DFT results

KCaTaS₄ (space group P2₁/m) was studied in r²SCAN+rVV10, where its b-axis hole mass mh,b equals 0.56 m₀, its m* of holes at 20° from the a-axis equals 3.9 m₀ and its hole mass mh at 7 degrees from [101] equals 6.8 m₀.

FrEuW₂O₈ (space group C2/c) was studied in r²SCAN+U shifted to the HSE06 gap, where its principal index of refraction at λ = 589 nm with vibration direction 23° from c equals 2.09, its index of refraction at 17° to the a-axis for a wavelength of 589 nm equals 2.18 and its refractive index nb at 589 nm equals 2.19.

Within r²SCAN+rVV10, Ba₄AsI₅ (space group C2/m) is found to have an average Bader volume per Ba atom of 29.9 Å^3, an average Bader volume per As atom of 49.7 Å^3 and an average Bader volume per I atom of 58.5 Å^3.

Within DFT-HSE06, K₂Ce₂MgSe₆ (space group C2/m) is found to have a theoretical VBM–CBM gap of 2.04 eV.